r2SCAN+U gives rhombohedral lanthanum orthoferrite an elongation of the Wulff polyhedron of 1, a particle flatness (Wulff model) of 1.03, an area fraction of the dominant facet family in the Wulff shape of 45 %, a weighted surface energy of the Wulff shape of 1.18 J m⁻², a 5 nm particle formation energy of -2.727 eV per atom and a sphericity Ψ of the equilibrium particle shape of 0.94.

r²SCAN gives Rh2Ir7HgSn8Bi2 in R-3m an elongation of the Wulff polyhedron of 1, a particle flatness (Wulff model) of 4.15, an area fraction of the dominant facet family in the Wulff shape of 69 %, a weighted surface energy of the Wulff shape of 0.52 J m⁻², a 5 nm particle formation energy of -0.098 eV per atom and a sphericity Ψ of the equilibrium particle shape of 0.65.

r2SCAN+rVV10 predicts that Ag2 Hg1 Sn1 Te4 in P3m1 (remark: with most of the surface rearranged) has an elongation of the Wulff polyhedron of 1.

r²SCAN gives La2Pd12Au5 in R-3m an elongation of the Wulff polyhedron of 1.07, a particle flatness (Wulff model) of 1, an area fraction of the dominant facet family in the Wulff shape of 27 %, a weighted surface energy of the Wulff shape of 1.28 J m⁻², a 5 nm particle formation energy of -0.220 eV per atom and a sphericity Ψ of the equilibrium particle shape of 0.97.

r2SCAN+rVV10 predicts that In2 Rb1 Te4 in Cmce has an elongation of the Wulff polyhedron of 1.61, a particle flatness (Wulff model) of 1.01, an area fraction of the dominant facet family in the Wulff shape of 29 %, a weighted surface energy of the Wulff shape of 0.30 J m⁻², a 5 nm particle formation energy of -0.525 eV per atom and a sphericity Ψ of the equilibrium particle shape of 0.90.

r2SCAN+rVV10 gives As4 Ca1 Ge1 Na1 Sn3 in R-3m an elongation of the Wulff polyhedron of 1, a particle flatness (Wulff model) of 1.49, an area fraction of the dominant facet family in the Wulff shape of 44 %, a weighted surface energy of the Wulff shape of 0.42 J m⁻², a 5 nm particle formation energy of -0.346 eV per atom and a sphericity Ψ of the equilibrium particle shape of 0.86.

r²SCAN gives Ba4 O10 Ru3 in Cmce an elongation of the Wulff polyhedron of 1.07, a particle flatness (Wulff model) of 1.1, an area fraction of the dominant facet family in the Wulff shape of 33 %, a weighted surface energy of the Wulff shape of 0.86 J m⁻² and a 5 nm particle formation energy of -2.059 eV per atom.

r²SCAN gives Ag2GeO3 (silver metagermanate) in P212121 (remark: with most of the surface rearranged) an elongation of the Wulff polyhedron of 1.05, a particle flatness (Wulff model) of 1.39, an area fraction of the dominant facet family in the Wulff shape of 50 %, a weighted surface energy of the Wulff shape of 0.66 J m⁻², a 5 nm particle formation energy of -0.898 eV per atom and a sphericity Ψ of the equilibrium particle shape of 0.89.

r2SCAN+D4 gives Au1 Bi4 Te3 in R-3m an elongation of the Wulff polyhedron of 1, a particle flatness (Wulff model) of 2.28, an area fraction of the dominant facet family in the Wulff shape of 51 %, a weighted surface energy of the Wulff shape of 0.29 J m⁻² and a 5 nm particle formation energy of -0.038 eV per atom.